Relaxed structures from a DFT study of these cases:
- Ir in place of one Zr atom 1.1 Å below the Si-terminated ZrSi2(021) surface; axes c < a < b
- Ir in place of one Zr atom 4.3 Å below the Si-terminated ZrSi2(021) surface; axes c < a < b
- Ir in place of one Zr atom 4.6 Å below the Si-terminated ZrSi2(021) surface; axes c < a < b

They can include metastable forms, forms that only their symmetry keeps from distorting, and reference structures, such as a clean host or a free molecule. Many lattices were held, and may come from another functional. Learned potentials proposed many of the starting structures, and made any amorphous part.

A slab (1 Ir, 32 Si and 15 Zr atoms), relaxed in rev-vdW-DF2 with the first 16 atoms held:
48
Lattice="8.4584 0 0 -1.6152 7.2137 0 0 0 25.7" pbc="T T F"
Si 7.926 1.775 5.5
Si 7.119 5.381 5.5
Si 4.59 1.028 5.852
Si 3.782 4.634 5.852
Zr 1.922 0.43 6.544
Zr 1.115 4.037 6.544
Zr 6.049 3.248 6.8
Zr 5.241 6.855 6.8
Si 3.381 2.651 7.493
Si 2.574 6.258 7.493
Si 0.045 1.904 7.844
Si -0.763 5.511 7.844
Si 6.331 1.417 8.789
Si 5.524 5.024 8.789
Si 2.995 0.67 9.141
Si 2.187 4.277 9.141
Zr 0.327 0.07 9.845
Zr -0.485 3.682 9.847
Zr 4.463 2.893 10.144
Zr 3.649 6.5 10.154
Si 1.802 2.298 10.779
Si 0.996 5.908 10.795
Si 6.891 1.542 11.132
Si 6.077 5.152 11.129
Si 4.749 1.058 12.141
Si 3.925 4.676 12.132
Si 1.406 0.304 12.437
Si 0.591 3.936 12.447
Zr 6.362 3.334 13.12
Zr 5.569 6.917 13.108
Zr 2.871 2.535 13.389
Zr 2.037 6.146 13.487
Si 0.166 1.93 13.928
Si -0.601 5.552 14.104
Si 5.359 1.204 14.502
Si 4.514 4.802 14.492
Si 3.118 0.805 15.459
Si 2.341 4.213 15.466
Si 7.427 3.609 15.75
Si 6.594 7.113 15.736
Ir 0.944 2.084 16.198
Zr 4.796 2.974 16.433
Zr 3.972 6.573 16.424
Zr 0.488 5.814 16.734
Si 7.152 1.597 17.189
Si 6.354 5.234 17.336
Si 2.932 1.19 17.787
Si 2.321 3.792 17.794

A slab (1 Ir, 32 Si and 15 Zr atoms), relaxed in rev-vdW-DF2 with the first 16 atoms held:
48
Lattice="8.4584 0 0 -1.6152 7.2137 0 0 0 25.7" pbc="T T F"
Si 7.926 1.775 5.5
Si 7.119 5.381 5.5
Si 4.59 1.028 5.852
Si 3.782 4.634 5.852
Zr 1.922 0.43 6.544
Zr 1.115 4.037 6.544
Zr 6.049 3.248 6.8
Zr 5.241 6.855 6.8
Si 3.381 2.651 7.493
Si 2.574 6.258 7.493
Si 0.045 1.904 7.844
Si -0.763 5.511 7.844
Si 6.331 1.417 8.789
Si 5.524 5.024 8.789
Si 2.995 0.67 9.141
Si 2.187 4.277 9.141
Zr 0.323 0.071 9.819
Zr -0.488 3.677 9.838
Zr 4.466 2.896 10.14
Zr 3.633 6.502 10.2
Si 1.765 2.279 10.737
Si 0.993 5.906 10.79
Si 6.864 1.537 11.12
Si 6.046 5.152 11.113
Si 3.941 4.537 12.243
Si 4.695 1.206 12.251
Si 1.336 0.231 12.385
Si 0.593 3.933 12.422
Zr 6.445 3.347 13.07
Zr 5.555 6.928 13.101
Ir 2.358 2.314 13.184
Zr 2.089 6.172 13.373
Si -0.586 5.562 14.024
Si 0.117 1.897 14.078
Si 5.581 1.306 14.575
Si 4.754 4.822 14.554
Si 3.283 0.892 15.193
Si 2.52 4.203 15.181
Si 7.499 3.575 15.778
Si 6.687 7.182 15.798
Zr 3.958 6.575 16.405
Zr 4.805 2.992 16.532
Zr 0.58 5.816 16.474
Zr 1.318 2.187 16.584
Si 7.164 1.602 17.291
Si 6.395 5.214 17.277
Si 3.439 0.778 17.582
Si 2.631 4.395 17.582

A slab (1 Ir, 32 Si and 15 Zr atoms), relaxed in rev-vdW-DF2 with the first 16 atoms held:
48
Lattice="8.4584 0 0 -1.6152 7.2137 0 0 0 25.7" pbc="T T F"
Si 7.926 1.775 5.5
Si 7.119 5.381 5.5
Si 4.59 1.028 5.852
Si 3.782 4.634 5.852
Zr 1.922 0.43 6.544
Zr 1.115 4.037 6.544
Zr 6.049 3.248 6.8
Zr 5.241 6.855 6.8
Si 3.381 2.651 7.493
Si 2.574 6.258 7.493
Si 0.045 1.904 7.844
Si -0.763 5.511 7.844
Si 6.331 1.417 8.789
Si 5.524 5.024 8.789
Si 2.995 0.67 9.141
Si 2.187 4.277 9.141
Zr -0.487 3.686 9.82
Zr 0.284 0.082 9.851
Zr 4.454 2.881 10.122
Zr 3.64 6.491 10.149
Si 1.774 2.294 10.769
Si 0.963 5.912 10.758
Si 6.08 5.124 11.147
Si 6.883 1.656 11.242
Si 4.744 1.084 12.137
Si 3.93 4.603 12.13
Si 1.351 0.301 12.406
Si 0.686 3.974 12.371
Ir 6.836 3.742 13.054
Zr 5.509 6.889 13.101
Zr 2.788 2.502 13.394
Zr 2.07 6.13 13.366
Si 0.077 1.962 13.962
Si -0.584 5.678 14.062
Si 4.681 4.631 14.449
Si 5.332 1.262 14.459
Si 3.149 0.674 15.362
Si 2.383 4.308 15.353
Si 7.336 3.556 15.657
Si 6.522 7.108 15.763
Zr 3.825 6.495 16.369
Zr 1.186 2.16 16.537
Zr 4.574 2.88 16.52
Zr 0.381 5.733 16.617
Si 7.016 1.625 17.151
Si 6.238 5.11 17.225
Si 3.316 0.699 17.698
Si 2.516 4.342 17.695
